Simulation summary

crystal & case & method & remark & result \\
\hline
non-crystalline InGaZnO$_{4}$ formed by cooling at 3 kelvin per picosecond & O atom (bonded to 2 In and 1 Zn; 3.34 Å from the defect) at interstitial H (charge -1; as a hydroxyl; nearest metals Zn at 2.3 Å, Zn at 2.5 Å, In at 2.6 Å, In at 2.6 Å and Ga at 3.0 Å) & r2SCAN & such values missed their lab check; a learned potential made the glass; it may ionize in a larger cell; metals trap two of the electrons, and in HSE06 such forms are almost never as stable as charge +1 & ¹⁷O quadrupolar coupling constant C_Q 4.78 MHz; EFG tensor asymmetry 0.35 \\
a-InGaO (In:Ga = 1:2) & O atom (bonded to 2 In and 1 Ga at 1.86 to 2.19 Å), defect-free, melt-quenched sample 1 & HSE06 on r2SCAN geometries & such values missed their lab check; a learned potential made the glass & ¹⁷O quadrupolar coupling constant C_Q 4.34 MHz \\
a-In–Ga–Zn–O with cation ratio In:Ga:Zn = 4:2:3 & O atom (bonded to 2 In and 1 Ga; 3.39 Å from the defect) at interstitial H (charge -1; as H on metal; nearest metals In at 1.8 Å, In at 2.2 Å, Zn at 2.4 Å, In at 2.5 Å and In at 3.1 Å) & r2SCAN & such values missed their lab check; a learned potential made the glass; usually not the lowest form at this charge & ¹⁷O quadrupolar coupling constant C_Q 4.43 MHz; EFG tensor asymmetry 0.69 \\
a-In–Ga–Zn–O with cation ratio In:Ga:Zn = 3:2:1 & O atom (bonded to 1 In and 2 Ga; 3.13 Å from the defect) at an O vacancy (charge 0; the missing O was bonded to 2 In and 1 Ga; nearest metals In at 1.8 Å, In at 2.3 Å, Ga at 2.6 Å, Ga at 3.0 Å and Ga at 3.3 Å) & HSE06 on r2SCAN geometries & such values missed their lab check; a learned potential made the glass; it may ionize in a larger cell & ¹⁷O quadrupolar coupling constant C_Q 6.20 MHz \\
a-In–Ga–Zn–O with cation ratio In:Ga:Zn = 2:1:2 & O atom (bonded to 1 In and 2 Ga; 2.92 Å from the defect) at an O vacancy holding one H (charge +1; as H on metal; the missing O was bonded to 1 In, 1 Ga and 1 Zn; nearest metals Ga at 1.8 Å, Zn at 1.9 Å, In at 2.2 Å, In at 3.5 Å and Ga at 3.5 Å) & r2SCAN & such values missed their lab check; a learned potential made the glass & ¹⁷O quadrupolar coupling constant C_Q -3.16 MHz; EFG tensor asymmetry 0.50 \\
amorphous In-Zn oxide (In:Zn = 1:3) & O atom (bonded to 1 In and 3 Zn; 2.88 Å from the defect) at an O vacancy holding one H (charge -1; as H on metal; the missing O was bonded to 1 In and 3 Zn; nearest metals Zn at 2.0 Å, Zn at 2.1 Å, Zn at 2.4 Å, In at 2.5 Å and Zn at 3.1 Å) & LAK on r2SCAN geometries & such values missed their lab check; a learned potential made the glass; it may ionize in a larger cell; metals trap two of the electrons, and in HSE06 such forms are almost never as stable as charge +1; includes a lasting rearrangement of the glass & ¹⁷O quadrupolar coupling constant C_Q -1.19 MHz \\
a-In–Ga–Zn–O with cation ratio In:Ga:Zn = 10:1:1 & O atom (bonded to 4 In; 3.70 Å from the defect) at an O vacancy holding two H (charge +2; as one H on metal and a hydroxyl; the missing O was bonded to 4 In; nearest metals In at 2.1 Å, In at 2.2 Å, In at 2.3 Å, In at 2.3 Å and In at 3.4 Å) & HSE06 on r2SCAN geometries & such values missed their lab check; a learned potential made the glass & ¹⁷O quadrupolar coupling constant C_Q 2.86 MHz \\
a-InZnO (In:Zn = 1:2) & O atom (neighbours Zn at 2.09 Å (which has 4 O), In at 2.10 Å (5 O), In at 2.12 Å (6 O), Zn at 2.16 Å (4 O); 2.45 Å from the defect) at an O vacancy holding one H (charge -1; as H on metal; the missing O was bonded to 1 In and 2 Zn; nearest metals Zn at 1.8 Å, Zn at 2.0 Å, In at 2.2 Å, In at 3.2 Å and Zn at 3.3 Å) & HSE06 on r2SCAN geometries & such values missed their lab check; a learned potential made the glass; it may ionize in a larger cell; metals trap two of the electrons, and in HSE06 such forms are almost never as stable as charge +1; the sign means little, as η is near 1 & ¹⁷O quadrupolar coupling constant C_Q -1.60 MHz; EFG tensor asymmetry 0.94 \\